- molybdenum(111) (Im-3m), d_slab = 10.0 Å: LDA density of states within about 0.2 eV of the Fermi level 0.770 states/eV per atom
- Ag2 O2 Pd1(010) (Immm), d_slab = 6.8 Å: PBE surface energy 0.71 J/m2
- HfTe2 (P-3m1), sheet, 3 layers: PBE+D3(BJ) cleavage energy 0.55 J/m2
- Ni1 Ru1 Si4(101) (P4/mmm), d_slab = 6.4 Å: PW91 density of states within about 0.2 eV of the Fermi level 0.443 states/eV per atom
- Fe1 Ni1(11-20) (P-6m2), d_slab = 8.8 Å: vdW-DF-cx work function 4.03 eV
- pyrite-type palladium diarsenide: optB88-vdW (remark: doubtful: it includes the strain energy of another functional's geometry) energy of formation -0.22 eV/atom
- Cl4 Fe1 Ni1 (C2/m), 2D sheet, 2-layer: rev-vdW-DF2 work function 5.87 eV
- Bi1 Sb1 Sn1 Te4 (R3m): rev-vdW-DF2 lattice constant a 4.406 Å, lattice constant c 41.67 Å, density 6.827 g/cm³, mean distance to the nearest neighbour 3.104 Å, mean spacing of the layers 13.89 Å
- C1 Ge1 Si1 Sn1(11-20) (R3m), d_slab = 7.5 Å: rSCAN (remark: doubtful: it includes the strain energy of another functional's geometry) surface energy 1.22 J/m2
- Ga1 N4 Sc3 (R-3m), Hg substitutional on Ga (Hg_Ga), on 1 of 4 sublattice sites: PBE substitution energy 4.49 eV
- S4 Se2 W3 (Cm), 2D sheet, 2-layer: optB88-vdW hole mass (harmonic mean over directions) 1.067 m_e
- tetradymite-type Bi2Se2Te: LDA energy of formation -0.28 eV/atom; vs measured: formation enthalpy = -128 kJ/mol
- In1 Mn1 O3 (P6_3/mmc), neutral vacant Mn site (Va_Mn), relative to the pure elements, supercell of 30 atoms: PBEsol (remark: not the ground state) defect formation energy 2.85 eV
- C2 Ge2 Si3 Sn1 (P3m1): PET-OMat-S (machine-learned potential) volume 17.3 Å³/atom
- gallium(III) antimonide, slab model of the (110) surface, thickness ≈ 9 Å, As substituted for the outermost Sb: LDA ionization energy 4.90 eV
- N2 Nb1 Ta1(100) (Imm2), d_slab = 8.8 Å: PBEsol surface energy 3.36 J/m2
- S8 Si1 Sn3 (C2/m), 2D sheet, layer count 1: PBE+D3(BJ) theoretical band gap 1.23 eV
- GeSiO4 (Cmmm), N substituting for O (next to 2 Ge and 1 Si), 1 in 16: HSE06@PBE theoretical gap between filled and empty levels 2.514 eV, net spin moment of the cell 1 μB, largest spin moment on one atom 0.284 μB
- TiSn2NbS8 (P3m1): PBE+D3(BJ) energy of formation -0.88 eV/atom
- La4 O1 S5(010) (Cm), d_slab = 4.3 Å: PBE ionization energy 5.17 eV
- half-Heusler TiPtGe (F-43m): LDA volume 16.9 Å³/atom
- AgAlSSe (Cc), (010) surface, 12.5 Å film: PBE0@PBE ionization energy 6.95 eV
- Ge2 Pb1 Si1 (P3m1), neutral vacant Pb site (Va_Pb) (next to 3 Ge and 1 Si), simulation box of 32 atoms: PBEsol (remark: doubtful) density of states within about 0.4 eV of the Fermi level 0.274 states/eV per atom
- PtNiCuAl3 (R3m), Au substituting for Ni, 1 in 4: r²SCAN+rVV10 substitution energy -0.09 eV